{"compound": "tetragonal Ti2Cd", "space_group": "#139", "system": "relaxed using the r2SCAN functional", "method": "HSE06 hybrid DFT", "G/A (ballistic) across (001) [×10¹⁵ S/m²]": 0.214, "G/A (ballistic) across (100) [×10¹⁵ S/m²]": 0.342, "G/A (ballistic) across (110) [×10¹⁵ S/m²]": 0.368, "G/A (ballistic) across (101) [×10¹⁵ S/m²]": 0.341, "G/A (ballistic) across (111) [×10¹⁵ S/m²]": 0.368}
{"compound": "HfO2, tetragonal, S.G. P42/nmc, cation sites 6.25% Al and 6.25% V", "system": "0 GPa, Hf28Al2V2O64 quasirandom supercell, single configuration", "method": "DFT-LDA", "remark": "not checked against measurements; the tetragonal cell is distorted, and is tetragonal only on average", "pseudocubic short-axis length [Å]": 4.985, "median of the three pseudocubic lattice parameters [Å]": 5.007, "max(apc, bpc, cpc) [Å]": 5.119}
{"compound": "gaseous FeO(OH)2", "system": "name: dihydroxooxoiron", "method": "CCSD(T)//ωB97X-D3(BJ)", "remark": "not checked against measurements", "vertical ionization energy [eV]": 10.38, "electron affinity (vertical) [eV]": 2.21, "adiabatic electron affinity [eV]": 2.74, "first VDE of the corresponding monoanion [eV]": 3.47}
{"compound": "non-crystalline In-Zn oxide of metal composition In:Zn = 1:3", "system": "O atom (bonded to 2 In and 2 Zn; 2.97 Å from the defect) at an O vacancy holding one H (charge +1; as H on metal; the missing O was bonded to 2 In and 2 Zn; nearest metals In at 2.1 Å, Zn at 2.2 Å, In at 2.5 Å, Zn at 2.7 Å and Zn at 2.7 Å)", "method": "r2SCAN meta-GGA", "remark": "such values missed their lab check; a learned potential made the glass", "¹⁷O NMR quadrupolar coupling parameter C_Q [MHz]": 1.92, "asymmetry ηQ of the quadrupole coupling tensor": 0.84}
{"compound": "Ag at the Σ7 (321)[-111] symmetric tilt grain boundary in fcc Cu", "system": "substituting for Cu 0.5 Å from the boundary plane, one solute atom per 0.96 nm²", "method": "r2SCAN meta-GGA", "remark": "this method missed its lab check", "solute segregation energy, referenced to a substitutional site in bulk Cu (negative values favour segregation) [eV]": -0.31}
{"compound": "SiH3F(a) → SiH2F(a) + H(a) on the Mo(321) facet", "method": "harmonic transition-state theory on optB88-vdW//rev-vdW-DF2", "remark": "the same calculation in rev-vdW-DF2 missed its lab check on barriers; it probably has a faster way to split", "log10 of the forward rate coefficient in s⁻¹ at 200 °C": 12.8, "log10 of the forward rate coefficient in s⁻¹ at 300 °C": 12.8, "log10 of the forward rate coefficient in s⁻¹ at 400 °C": 12.8, "log10 of the reverse rate coefficient in s⁻¹ per surface site at 300 °C, for unit coverages of the reacting species": 3.5, "log10 of the probability of reaction per surface impingement from the gas at 300 °C": 0.0}
{"compound": "Y-doped wurtzite Al0.75Sc0.25N with Y on 16.7% of cation sites", "system": "film orientation (0001), +2% biaxial strain, single quasi-random Al28Sc12Y8N48 supercell, mono-domain", "method": "r²SCAN+rVV10", "remark": "not checked against measurements", "stiffness matrix element C11 [GPa]": 251, "stiffness matrix element C12 [GPa]": 134, "stiffness matrix element C13 [GPa]": 124, "stiffness matrix element C33 [GPa]": 168, "stiffness matrix element C44 [GPa]": 104}
{"compound": "an extra Cu atom in amorphous As2Se3", "system": "charge +1, mean over cells", "method": "r2SCAN meta-GGA", "remark": "this method missed its lab check; a learned potential made the glass; the guest binds to a flaw of the glass in some cells", "Em (10 Å, from lowest-energy site) [eV]": 0.79}
{"compound": "Ce-doped antipolar orthorhombic Pbca Hf0.5Zr0.5O2 with 6.25% of the cation sites occupied by Ce", "system": "polar-phase (111) in-plane lattice, ε∥ = +3%, this phase in its lowest-energy epitaxial orientation, single quasirandom Hf15Zr15Ce2O64 supercell", "method": "DFT-LDA", "remark": "not checked against measurements", "total energy difference with respect to the Pca2_1 ferroelectric film [meV per formula unit]": -5.3}
{"compound": "clean (001) face of HfO2 in the monoclinic phase", "system": "O atom (in C5H7O2; bonded to C, and to 2 Hf of the surface) of reacted acetylacetone (enol) (split into C5H7O2 (on Hf) and H (on O)), coverage 0.95 × 10¹⁴ cm⁻²", "method": "r²SCAN on r²SCAN+rVV10 geometries", "remark": "the surface is metastable, as it has a lower form; other products may be lower", "net Bader charge of the oxygen atom in the ground state [e]": -1.25, "final-state Bader charge of O, including the core-hole charge [e]": -0.76, "ΔN_Bader of the adsorbate (core-hole state minus ground state, overestimates charge transfer)": 0.20}
{"compound": "a-InGaZnO (In:Ga:Zn = 5:1:6)", "system": "O atom (bonded to 1 In and 3 Zn; 3.68 Å from the defect) at interstitial H (charge -1; as a hydroxyl; nearest metals Zn at 2.4 Å, Zn at 2.5 Å, In at 2.6 Å, In at 2.6 Å and In at 3.1 Å)", "method": "HSE06 on r²SCAN geometries", "remark": "such values missed their lab check; a learned potential made the glass; it may ionize in a larger cell; metals trap two of the electrons, and in HSE06 such forms are almost never as stable as charge +1; includes a lasting rearrangement of the glass", "¹⁷O NMR quadrupolar coupling parameter C_Q [MHz]": 2.69}
{"compound": "clean Ru(0001)", "system": "reaction Hf(NMe2)4 → C8H23HfN4* + H* (by C-H scission; Hf(NMe2)4 = tetrakis(dimethylamido)hafnium) at a full inhibitor layer of aniline (bound by aniline → C6H6N* + ½ H2; 1.9 per nm²), less one molecule per cell,, lateral cell area: 1.57 nm²", "method": "r²SCAN+rVV10", "reacting C-H distance at the transition state [Å]": 1.48, "reacting H-Ru distance at the transition state [Å]": 1.64, "reacting C-Ru distance at the transition state [Å]": 2.29}
{"compound": "SnF2 + O channel of gas-phase SnOF2 dissociation", "method": "B2GP-PLYP-D3(BJ)//ωB97X-D3(BJ)", "remark": "not checked against measurements", "bond strength (BDE, 0 K) [eV]": 1.88}
{"compound": "gas-phase dissociative ionization e⁻ + TiF4(NCMe) → TiF4⁺ + MeCN + 2 e⁻", "system": "NCMe: acetonitrile", "method": "PBE0-D3(BJ)//ωB97X-D3(BJ)", "remark": "not checked against measurements", "minimum energy thermochemically required for the reaction at 0 K [eV]": 14.81}
{"compound": "the gas-phase dissociative ionization e⁻ + RuOF2 → RuF2⁺ + O + 2 e⁻", "method": "r²SCAN-D4//ωB97X-D3(BJ)", "remark": "not checked against measurements", "minimum energy thermochemically required for the reaction at 0 K [eV]": 14.68}
{"compound": "amorphous InGaZnO4", "system": "Zn atom (bonded to 4 O; 2.46 Å from the defect) at interstitial H (charge -1; as H on metal; nearest metals Zn at 1.7 Å, Zn at 1.8 Å, In at 2.2 Å, Zn at 2.5 Å and In at 3.2 Å)", "method": "HSE06 on r²SCAN geometries", "remark": "such values missed their lab check; a learned potential made the glass; usually not the lowest form at this charge", "⁶⁷Zn quadrupole coupling C_Q (eQV_zz/h) [MHz]": -12.7}